Ca2IrGa2 in C2/c / r2SCAN / volume: 22 Å³/atom
monoclinic Al3N4Y in Cm, #8 / HSE06 / computed band gap: 3.7 eV
Mg30FeAlO32 in P4/mmm / r²SCAN+U / distance to the next valence band of its spin: 0.04 eV / distance to the valence top of the other spin: 1.13 eV
hexagonal NaPt2Se3 in P63mc, #186 / r²SCAN + spin-orbit coupling / r2SCAN gap with the coupling: 1.02 eV
monoclinic Cu3F8 in P21/c, #14 / r2SCAN / gap slope with pressure: -77.0 meV/GPa / computed gap slope with log volume: 2.32 eV / computed least direct gap slope with log volume: 0.84 eV / log moment slope with log volume: 0.09 / hydrostatic bulk modulus: 30.2 GPa
orthorhombic AlAsO4 in Cmmm, #65 / r²SCAN shifted to the HSE06 gap / refractive index at long wavelengths: 1.87 / electronic permittivity: 3.49 / refractive index at 589 nm: 1.89 / birefringence at long wavelengths: 0.089 / birefringence at 589 nm: 0.089 / Abbe number: 52; vs experiment: AlAsO4 (trigonal, P3121): refractive index 1.596 (at 589.6 nm)
triclinic BeCr2O6Pa in P1, #1 / r²SCAN+U / electron mass (at 11° from [110]): 12 m_e / electron mass (at 18° from the normal to the ab plane): 16 m_e / electron mass (at 14° from [1−10]): 30 m_e
orthorhombic EuO4PRb in Pnma, #62 / r²SCAN shifted to the HSE06 gap / onset of direct absorption at 1 per μm: 4.32 eV / computed onset above band gap: 0.74 eV / onset of direct absorption at 10 per μm: 4.75 eV / direct absorption at 589 nm: 0.00 per μm / efficiency of an ideal solar cell 0.5 μm thick by direct absorption: 0.2 %
orthorhombic Ce3Rh3Si2 in Pnma, #62 / r2SCAN / states at the Fermi level per eV per atom of its element (Ce 5d): 0.60 / states at the Fermi level per eV per atom of its element (Ce 4f): 1.58 / states at the Fermi level per eV per atom of its element (Rh 4d): 0.30 / states at the Fermi level per eV per atom of its element (Si 3p): 0.29
triclinic BaH2O14P4Si in P-1, #2 / r2SCAN / bulk modulus: 58 GPa
RaYCuCoO5 in P4/nmm / r²SCAN+U / energy above hull: 15 meV/atom / density: 7.33 g/cm³ / formation energy with spin-orbit coupling: -2.262 eV/atom
TbCu2Ge2 in I4/mmm / r2SCAN / quadrupole coupling size (Ge): 27.3 MHz / highest NQR line (Ge): 4.54 MHz